First-principles data

Ni2Ge3O8 in C2/m | r2SCAN+U | formation enthalpy: -1.66 eV atom⁻¹